{"formula": "Ce2HfTiN5", "sg": "Cmc21, no. 36", "xc": "DFT-r2SCAN", "energy of formation [eV per atom]": -1.75}
{"formula": "C2H7N9O3", "sg": "P-1, no. 2", "xc": "r2SCAN+rVV10", "energy of formation [eV per atom]": -0.14}
{"formula": "CaCo5P3", "sg": "Cmcm, no. 63", "xc": "DFT-r2SCAN", "energy of formation [eV per atom]": -0.62}
{"formula": "Nb4W3Cr", "sg": "P4/mmm", "xc": "DFT-r2SCAN", "energy of formation [eV per atom]": 0.04}
{"formula": "antiperovskite La3InC", "xc": "DFT-r2SCAN", "energy of formation [eV per atom]": -0.46}
{"formula": "Cs2AuI6Br", "sg": "I4/mmm, no. 139", "xc": "r2SCAN+rVV10", "energy of formation [eV per atom]": -0.79}
{"formula": "Sm2(CN2)NCl", "sg": "Cmmm, no. 65", "xc": "DFT-r2SCAN", "energy of formation [eV per atom]": -1.56}
{"formula": "Rb2Th(BO3)2", "sg": "R-3m", "xc": "DFT-r2SCAN", "energy of formation [eV per atom]": -2.90}
{"formula": "TlCuFeF6", "sg": "C2, no. 5", "xc": "r2SCAN+U", "energy of formation [eV per atom]": -2.23}
{"formula": "PuNb2O8", "sg": "C2/m, no. 12", "xc": "DFT-r2SCAN", "energy of formation [eV per atom]": -2.79}
{"formula": "SrHfIr2Al", "sg": "I-4m2", "xc": "DFT-r2SCAN", "energy of formation [eV per atom]": -0.80}
{"formula": "Li4MnPtO6", "sg": "C2, no. 5", "xc": "r2SCAN+U", "energy of formation [eV per atom]": -1.88}
{"formula": "La3Ag2Zn2", "sg": "Immm, no. 71", "xc": "DFT-r2SCAN", "energy of formation [eV per atom]": -0.30}
{"formula": "SrIrPd2Al4", "sg": "R-3m", "xc": "DFT-r2SCAN", "energy of formation [eV per atom]": -0.75}
{"formula": "YSeF", "sg": "P-6m2, no. 187", "xc": "DFT-r2SCAN", "energy of formation [eV per atom]": -3.19}
{"formula": "Mg2ZrRh4Ge", "sg": "P4/mmm, no. 123", "xc": "DFT-r2SCAN", "energy of formation [eV per atom]": -0.76}
{"formula": "Co3Al9Si", "sg": "P63/mmc, no. 194", "xc": "DFT-r2SCAN", "energy of formation [eV per atom]": -0.33}
{"formula": "LaCu3Pd4O12", "sg": "Im-3, no. 204", "xc": "DFT-r2SCAN", "energy of formation [eV per atom]": -1.00}
{"formula": "YMg2Au4Al", "sg": "R-3m, no. 166", "xc": "DFT-r2SCAN", "energy of formation [eV per atom]": -0.65}
{"formula": "Ag5Au5Al2", "sg": "C2/m, no. 12", "xc": "DFT-r2SCAN", "energy of formation [eV per atom]": -0.15}
{"formula": "CsTlW2O8", "sg": "P-3m1, no. 164", "xc": "DFT-r2SCAN", "energy of formation [eV per atom]": -2.00}
{"formula": "VCr2Rh5", "sg": "I4/mmm, no. 139", "xc": "DFT-r2SCAN", "energy of formation [eV per atom]": -0.20}
{"formula": "Rh2WGa", "sg": "P4/mmm, no. 123", "xc": "DFT-r2SCAN", "energy of formation [eV per atom]": -0.45}
{"formula": "NaNb3O8", "sg": "Pmmn, no. 59", "xc": "DFT-r2SCAN", "energy of formation [eV per atom]": -2.82}
{"formula": "Cu6SnGe", "sg": "Pmm2", "xc": "DFT-r2SCAN", "energy of formation [eV per atom]": 0.04}
{"formula": "Na2CuF4", "sg": "P21/c, no. 14", "xc": "DFT-r2SCAN", "energy of formation [eV per atom]": -2.50}
{"formula": "Hf4Ni2Al5", "sg": "P2/m", "xc": "DFT-r2SCAN", "energy of formation [eV per atom]": -0.46}
{"formula": "BaMg2Ag2", "sg": "I4/mmm, no. 139", "xc": "DFT-r2SCAN", "energy of formation [eV per atom]": -0.14}
{"formula": "Na4ZnU3N8", "sg": "R-3m, no. 166", "xc": "DFT-r2SCAN", "energy of formation [eV per atom]": -0.96}
{"formula": "DyNiIn2", "sg": "Cmcm, no. 63", "xc": "DFT-r2SCAN", "energy of formation [eV per atom]": -0.54}
{"formula": "KRuIO6", "sg": "P312, no. 149", "xc": "DFT-r2SCAN", "energy of formation [eV per atom]": -0.93}
{"formula": "Sc5SbSe4", "sg": "Immm", "xc": "DFT-r2SCAN", "energy of formation [eV per atom]": -1.66}